r2SCAN+rVV10 gives a short-circuited W(110)/wurtzite Al0.67Sc0.33N(0001)/W(110) capacitor (8 cation planes thick, ordered alloy with zigzag chains of the rarer cation, bcc W strained to fit the film, abrupt single-domain model, with 1 N added for each outermost cation at its top interface, polarized toward the top interface) (remark: not checked against measurements) an electric field across the film thickness (negative when opposing the polarisation) of 5.2 MV/cm. r2SCAN predicts that a F interstitial next to a P dopant on a N site (F_i–P_N) in wurtzite GaN (charge +3, C1 symmetry, local vibrational mode: the 4th highest of 5, mainly a stretch of Ga-F, in a phonon gap) (remark: its lab check passed, but had no case like this; the structure may be metastable in r2SCAN) has a mode frequency (harmonic) of 453 1/cm and a harmonic frequency ω with nitrogen-15 substituted for one nitrogen-14 atom at a distance of 1.71 Å from the defect's phosphorus of 450 1/cm. HSE06 predicts that a vacant O site next to a Sc dopant on a Hf site (Va_O–Sc_Hf) in monoclinic HfO2 (charge +2, spin 1/2, on the O site with 3 Hf at a mean 2.08 Å, about C1 symmetry, nucleus: O with 2 Hf at 2.04 to 2.16 Å and 1 Sc at 2.10 Å, 2.53 Å from the atom with the most spin) has a spin-up minus spin-down p occupation in the atom's PAW sphere of 0.095 electrons. B2GP-PLYP-D3(BJ)//ωB97X-D3(BJ) gives the gas-phase ion-pair formation e⁻ + Mg(EtCp)(OH) → Mg(OH)⁺ + EtCp⁻ + e⁻ (remark: not checked against measurements) a thermodynamic threshold (T = 0 K) of 9.18 eV.